F7SbXe (space group No. 14) by r²SCAN+rVV10 → zz component of the Sb electric-field-gradient tensor in its principal axis system 9.16 ×10²¹ V/m², EFG asymmetry (Sb) 0.14, modulus of the antimony nuclear quadrupole coupling e²Qq/h 120 MHz, highest ν_NQR(Sb) 35.9 MHz, zz component of the Xe electric-field-gradient tensor in its principal axis system 257 ×10²¹ V/m², EFG asymmetry (Xe) 0.02
PdPtSb4 (space group No. 14) by r2SCAN → zz component of the Pd electric-field-gradient tensor in its principal axis system -2.62 ×10²¹ V/m², EFG asymmetry (Pd) 0.24, modulus of the palladium nuclear quadrupole coupling e²Qq/h 41.8 MHz, highest ν_NQR(Pd) 12.4 MHz
Al2Ba3Bi4 (space group No. 15) by r²SCAN+rVV10 → zz component of the Al electric-field-gradient tensor in its principal axis system -0.63 ×10²¹ V/m², EFG asymmetry (Al) 0.54, modulus of the aluminum nuclear quadrupole coupling e²Qq/h 2.23 MHz, highest ν_NQR(Al) 0.636 MHz
Bi2CTi4 (space group No. 55) by r2SCAN → zz component of the C electric-field-gradient tensor in its principal axis system -1.51 ×10²¹ V/m², EFG asymmetry (C) 0.23, zz component of the Bi electric-field-gradient tensor in its principal axis system -26.5 ×10²¹ V/m², EFG asymmetry (Bi) 0.48, modulus of the bismuth nuclear quadrupole coupling e²Qq/h 270 MHz, highest ν_NQR(Bi) 44.2 MHz
BaMg2Ge (space group P4/nmm) by r2SCAN → zz component of the Ba electric-field-gradient tensor in its principal axis system 9.18 ×10²¹ V/m², EFG asymmetry (Ba) 0.00, modulus of the barium nuclear quadrupole coupling e²Qq/h 52.4 MHz, highest ν_NQR(Ba) 26.2 MHz, zz component of the Ge electric-field-gradient tensor in its principal axis system 7.28 ×10²¹ V/m², EFG asymmetry (Ge) 0.00
CoFe2NPt (space group No. 123) by r2SCAN → zz component of the Fe electric-field-gradient tensor in its principal axis system -3.68 ×10²¹ V/m², EFG asymmetry (Fe) 0.55, zz component of the Co electric-field-gradient tensor in its principal axis system -2.85 ×10²¹ V/m², EFG asymmetry (Co) 0.00, modulus of the cobalt nuclear quadrupole coupling e²Qq/h 28.9 MHz, highest ν_NQR(Co) 6.20 MHz
In5Ga4Sn (space group Cm) by r2SCAN → zz component of the Sn electric-field-gradient tensor in its principal axis system -11.6 ×10²¹ V/m², EFG asymmetry (Sn) 0.88
ThH2S (space group Pmmn) by r2SCAN → zz component of the Th electric-field-gradient tensor in its principal axis system 19.6 ×10²¹ V/m², EFG asymmetry (Th) 0.55, modulus of the thorium nuclear quadrupole coupling e²Qq/h 1475 MHz, highest ν_NQR(Th) 420 MHz, zz component of the H electric-field-gradient tensor in its principal axis system -0.49 ×10²¹ V/m², EFG asymmetry (H) 0.17